RhPdNiAl [F-43m], Zn substituting for Ni, 1 in 8 by r2SCAN (remark: doubtful) => net spin magnetic moment per cell 7.12 Bohr magnetons
Zr$_3$W$_3$N$_4$ [#5], neutral nitrogen vacancy (VN) (site 1 of 2), calculated in a cell of 30 atoms by PBEsol => near-Fermi-level density of states (DOS, window half-width ≈ 0.4 eV) 0.439 states/eV per atom
Fe$_4$ZnGa [#12], (1 0 0) facet, 10.5 Å thick film by HISS => near-Fermi-level density of states (DOS, window half-width ≈ 0.2 eV) 0.217 states/eV per atom, DOS spin polarization near E$_F$ 25.03 %, largest on-site spin moment 2.978 Bohr magnetons
thortveitite-type scandium pyrogermanate, iridium-on-germanium substitution (IrGe), 1 in every 6 substituted by HSE06 (remark: doubtful: the cell isn't fully relaxed) => calculated width of the largest electronic gap close to E$_F$ 2.436 eV, calculated occupied-unoccupied gap 2.436 eV, net spin magnetic moment per cell 1 Bohr magnetons, largest on-site spin moment 0.486 Bohr magnetons